Simulation summary

[harmonic transition-state theory on optB88-vdW//rev-vdW-DF2] bond scission in adsorbed NiF₂ yielding NiF* + F* on the Ni/Si termination of NiSi(010) (Miller indices for b < a < c) (remark: the same calculation in rev-vdW-DF2 missed its lab check on barriers): log10 of the forward rate constant in s⁻¹ (200 °C) = 11.6, log10 of the forward rate constant in s⁻¹ (300 °C) = 11.8, log10 of the forward rate constant in s⁻¹ (400 °C) = 11.9, log10 of the backward rate constant in s⁻¹ (300 °C, per site at unit coverages) = -0.9
[r2SCAN] ZrSiO₄ (#141), lithium interstitial migration, path: the lowest for long-range travel along one line, charge +1 (remark: not checked against measurements): migration barrier at a hydrostatic volume change of -1.5% = 0.059 eV, migration barrier at a hydrostatic volume change of +1.5% = 0.077 eV, migration barrier at -2% biaxial strain in the (001) plane = 0.055 eV, migration barrier at +2% biaxial strain in the (001) plane = 0.071 eV, migration barrier at -1% strain under uniaxial stress along [100] in the most favourable orientation = 0.049 eV, migration barrier at +1% strain under uniaxial stress along [100] in the most favourable orientation = 0.054 eV
[B2GP-PLYP-D3(BJ)//ωB97X-D3(BJ)] gas-phase dissociative ionization e⁻ + ZrH(vinyl)3 → ZrH(vinyl)2⁺ + C2H3 + 2 e⁻ (remark: not checked against measurements): thermochemical threshold energy at 0 K = 9.68 eV
[HISS] Ga on Si's site near the interface of amorphous SiO2 on amorphous InGaZnO4, 5.7 Å into the amorphous SiO2 from interface 1, at a site bonded to 4 O (remark: one site in one model; shallow levels aren't counted): stable charge with the Fermi level at the VBM of amorphous InGaZnO4 = 1 e, stable charge with the Fermi level at the CBM of amorphous InGaZnO4 = -1 e
[DD-r²SCAN] wurtzite BeO (#186), defect pair of an oxygen vacancy defect and a substitutional lithium impurity at the beryllium site (VO–LiBe), in its lowest form at each charge (remark: not checked against measurements): transition level above valence band (0/-1) = 6.25 eV, pressure coefficient of the transition level's height above the valence band (0/-1) = -11 meV/GPa, pressure coefficient of the transition level's depth below the conduction band (0/-1) = 61 meV/GPa
[rev-vdW-DF2] clean TiC(100), ordered monolayer of the amine C4H11N (R-NH2 → RNH2*, R = butyl), 4.29 molecules per nm², 2 per cell (remark: this kind of calculation missed its lab check; such changes were mostly too negative): change in work function on coating = -2.24 eV
[r²SCAN on HSE06 geometries] theta-Al₂O₃ (#12), defect pair of a substitutional magnesium impurity at the aluminum site and a substitutional fluorine impurity at the oxygen site (MgAl–FO), charge -1, spin 1/2, on the O site with 3 Al at a mean 1.83 Å and the Al site with 6 O at a mean 1.93 Å, about C1 symmetry, nucleus: F with 2 Al at 1.85 to 1.89 Å and 1 Mg at 2.14 Å, part of the defect, 1.89 Å from the atom with the most spin (remark: this charge is never the stable one; in a test radical the isotropic part was over 25% off the all-electron value): isotropic ¹⁹F hyperfine coupling a = 1092 MHz, axial ¹⁹F hyperfine coupling b (A∥ = a + 2b) = 52.9 MHz
[rev-vdW-DF2] a 4-atom Ni cluster on monolayer MoTe2, lowest form found, unreacted with the surface (remark: the same calculation in r2SCAN+rVV10 missed its lab check; an atom lies within the surface; rests on an intact structure that is metastable against reacting with the surface; the program warned about an electronic state; the flat form isn't level): binding energy per atom against free atoms (positive if bound) = 3.85 eV
[r²SCAN+rVV10] wurtzite-structure AlN containing 16.7 at.% calcium and 16.7 at.% silicon relative to total cations, (0001) film at -1% biaxial strain, one quasi-random Al32Ca8Si8N48 cell, lowest unconstrained path found for polarization reversal in 48 formula units (remark: not checked against measurements): switching barrier = 70.9 meV per formula unit
[HSE06] SiO2 on the polar faces of 4H-SiC, Si atom (bonded to 3 C at 1.85 to 1.88 Å; 2.0 Å from the defect's centre; 3.2 Å into the 4H-SiC from the interface at the Si face (0001) of 4H-SiC) at a C vacancy (charge +2; 3.8 Å into the 4H-SiC from the interface at the Si face (0001) of 4H-SiC) in a stack (remark: one small model of the interface): intrinsic-atomic-orbital (IAO) charge of Si (ground state) = 0.91 e
[HSE06 on r²SCAN+rVV10 geometries] wurtzite Al0.75Sc0.25N with O on 6.25% of the anion sites and compensating vacancies on 2.08% of the cation sites, (0001) film at +1% biaxial strain, one quasi-random Al35Sc12N45O3 cell, lowest unconstrained path found for polarization reversal in 48 formula units (remark: not checked against measurements): switching barrier = 61.5 meV per formula unit
[optB88-vdW on rev-vdW-DF2 geometries] clean TiN(100), ordered monolayer of the thiol C6H5F9S (R-SH → RS* + ½ H2, R = 1H,1H,2H,2H-perfluorohexyl), 3.2 molecules per nm², 2 per cell (remark: not checked against measurements; noisy by about 0.05 eV): work function of the uncoated surface = 3.19 eV
[harmonic transition-state theory on optB88-vdW//rev-vdW-DF2] the reaction MoOCl4* + Si* → MoOCl3* + SiCl* on Si-terminated Mo3Si(110) precovered with 8.9 Si per nm², 1.35 nm² cell (remark: the same calculation in rev-vdW-DF2 missed its lab check on clean surfaces' barriers; an adsorbed state may be short-lived; it may split as it lands; only an estimate, as no saddle converged; may be too fast, as any rise to the separated fragments isn't counted): log10 of the forward rate constant in s⁻¹ (200 °C, per site at unit coverages) = 12.1, log10 of the forward rate constant in s⁻¹ (300 °C, per site at unit coverages) = 12.3, log10 of the forward rate constant in s⁻¹ (400 °C, per site at unit coverages) = 12.5
[optB88-vdW//rev-vdW-DF2] the reaction 11 W(s) + W(C6H6)2(g) → 12 WC(s) + 6 H2(g) (remark: this method missed its lab check, putting depositions too far uphill): electronic reaction energy = -8.11 eV, reaction free energy with each gas at 1 bar (200 °C) = -11.91 eV, reaction free energy with each gas at 1 bar (300 °C) = -12.40 eV, reaction free energy with each gas at 1 bar (400 °C) = -12.88 eV
[HSE06] In substituting for S in free-standing monolayer 1T-HfS₂ (remark: depends on the cell's size; a lower bound, as the guest's own compounds aren't counted; not checked against measurements): formation energy when neutral (Hf-rich, with In from solid In) = 1.57 eV, formation energy when neutral (S-rich, with In from solid In) = 4.23 eV
[RPBE//rev-vdW-DF2] dissociation of adsorbed BH₂F into adsorbed BH₂ and F on Ir(100) (remark: the path may rise further; only an estimate, as no saddle converged; a reactant or product has no intact minimum; further bonds break past the saddle): energy of the transition state relative to the gas-phase reactant = 0.11 eV